r2SCAN meta-GGA run on Rh6Sn3B2Bi2 (P-62m) finished: formation enthalpy = -0.38 eV/atom
r2SCAN+rVV10 run on ordered Mg0.25Zn0.75S (P-43m) finished: formation enthalpy = -1.13 eV/atom
r2SCAN+rVV10 run on Sc3TlO (Pm-3m) finished: formation enthalpy = -1.58 eV/atom
GGA-PBEsol run on Zr4CuP (P4/mcc) finished: formation enthalpy = -0.63 eV/atom
r2SCAN meta-GGA run on LuIn2Sn (P4/mmm) finished: formation enthalpy = -0.38 eV/atom
r2SCAN meta-GGA run on dolomite CaMg(CO3)2 (R-3) finished: formation enthalpy = -2.33 eV/atom; vs observed: formation enthalpy -2324.5 kJ/mol, or -2.4092 eV/atom (dolomite, 298 K)
r2SCAN meta-GGA run on Ba6Pt2Zn (C2/m) finished: formation enthalpy = -0.44 eV/atom
r2SCAN+rVV10 run on monoclinic holmium(III) oxide finished: formation enthalpy = -3.96 eV/atom; vs observed: Ho2O3 (Ia-3): formation enthalpy -1883.4 kJ/mol, or -3.904 eV/atom
r2SCAN meta-GGA run on rock-salt HfB (Fm-3m) finished: formation enthalpy = -0.48 eV/atom; vs observed: HfB (phase not stated): formation enthalpy -47 kcal/mol (298 K)
r2SCAN+rVV10 run on Dy5Sb2 (Cmcm) finished: formation enthalpy = -0.81 eV/atom
HSE06 hybrid DFT run on lithiowodginite (LiTa3O8) finished: formation enthalpy = -2.89 eV/atom
GGA-PBEsol run on Ca3Re4Ge4 (I-43m) finished: formation enthalpy = -0.09 eV/atom
r2SCAN meta-GGA run on thorium hexaboride (Pm-3m) finished: formation enthalpy = -0.53 eV/atom; vs observed: formation enthalpy -66 kcal/mol (cubic, D2_1 type, 298 K)
vdW-DF3-opt2 run on Mg2Ga2S5 (P-3m1) finished: formation enthalpy = -1.09 eV/atom
r2SCAN meta-GGA run on ordered Mg0.75Zn0.25Se (Pmn2_1) finished: formation enthalpy = -1.31 eV/atom
HSE06 hybrid DFT run on YScO2(O2) (C2/m) finished: formation enthalpy = -3.02 eV/atom